DFT results

At the r²SCAN level, TaFeNi [No. 74] shows a mean Bader charge on tantalum atoms of 0.89 e, a mean Bader charge on iron atoms of -0.23 e and a mean Bader charge on nickel atoms of -0.66 e.